Calculated properties

With HSE, we obtain for a 2D sheet of zirconium tin oxide (ZrSnO4) a calculated bandgap of 4.45 eV.